Computed values

Formula, Space group, System, Functional, Remark, Result
HgSe, P-3m1, -, r2SCAN+D4, -, total magnetic moment per atom 0.00 Bohr magnetons per atom
LiMnP, P6̄2m, -, DFT-HSE06, -, calculated band gap 0.24 eV
GaSbSeSi, R3m, -, r2SCAN+rVV10, -, G-modulus 21 GPa; Young's modulus 51 GPa
F₈RuZr, C2/m, -, r2SCAN+rVV10, -, heat of formation -2.96 eV atom⁻¹
GeSSi, P1̄, -, r2SCAN+rVV10, -, heat of formation -0.34 eV atom⁻¹
CdSn2As2, I41/amd, -, r2SCAN+rVV10, -, G-modulus 19 GPa; Young's modulus 51 GPa
TiTa2O7, P21/c, -, r2SCAN+rVV10, -, cell volume per atom 11.3 Å³ per atom
Fe2NiCu, P4/mmm, "double counting: fixed, bands: pbesol, kelvin: 600", PBEsol+DMFT at 600 K with a fixed double counting, -, magnetic-ion share of the DMFT DOS at the gap edge where that share is smaller (0 if gapless or if a wide band sets the gap) 0.00 %; average long-lived magnetic moment of the Fe atoms from DMFT 2.19 Bohr magnetons
Li2FeV(P2O7)2, P1, -, r2SCAN+U, the magnetic order is undecided, max. atomic moment 4.05 Bohr magnetons; magnetization 0.13 T; min(E_non-FM) − EFM -3 meV per magnetic atom
NiPtS2, Pmmm, -, r2SCAN+rVV10, -, total magnetic moment per atom 0.00 Bohr magnetons per atom
Be₃N₄W, I4̄2m, -, DFT-HSE06, -, calculated lowest direct bandgap 4.54 eV
Nb7Ge3, P21/m, -, DFT-r2SCAN, -, cell volume per atom 17.3 Å³ per atom
Mo₂O₇Y₂, Fd3̄m, -, DFT-r2SCAN, -, total magnetic moment per atom 0.36 Bohr magnetons per atom
GeHf₂NiTe₅, Pm, -, r2SCAN+rVV10, -, total magnetic moment per atom 0.00 Bohr magnetons per atom
ordered CdSe₀.₈S₀.₂, P3m1, -, r2SCAN+rVV10, -, cell volume per atom 27.7 Å³ per atom
As₄CdGeIn₂, I4̄2m, -, DFT-HSE06, -, calculated band gap 0.47 eV
CuMgO₂, I4₁/amd, -, r2SCAN+U, -, total magnetic moment per atom 0.00 Bohr magnetons per atom
Cu₃O₅Zn₂, P2/m, -, DFT-r2SCAN, -, cell volume per atom 11.0 Å³ per atom
AlCdSbSe, Cc, -, r2SCAN+rVV10, -, total magnetic moment per atom 0.00 Bohr magnetons per atom
CuSn, Cmcm, -, DFT-r2SCAN, -, total magnetic moment per atom 0.00 Bohr magnetons per atom
Bi2CuInO6, P-1, -, r2SCAN+rVV10, -, crystal density 8.60 g/cm3; energy above the convex hull of competing phases 68 meV per atom; cohesive energy 4.17 eV atom⁻¹
Ca₃Mn₈NaSi₈, P4/mmm, -, DFT-r2SCAN, -, crystal density 3.81 g/cm3; energy above the convex hull of competing phases 31 meV per atom; cohesive energy 3.93 eV atom⁻¹; N(EF) 0.27 per eV per atom
SnIr2O6, R-3m, -, r2SCAN+rVV10, the magnetic order is undecided, max. atomic moment 0.23 Bohr magnetons; magnetization 0.11 T; magnitude of the spin polarization at the Fermi level 20 %; min(E_non-FM) − EFM 4 meV per magnetic atom
LuO₇RbSb₂, Imma, -, DFT-r2SCAN, -, G-modulus 92 GPa; Young's modulus 230 GPa